Simulation summary

IrSSb (Pca2_1, no. 29), start: r²SCAN, carriers: electrons by G₀W₀@r2SCAN, with spin-orbit coupling where it matters, averaged at 300 K, over all directions → average electron effective mass me* from G0W0 0.62 m₀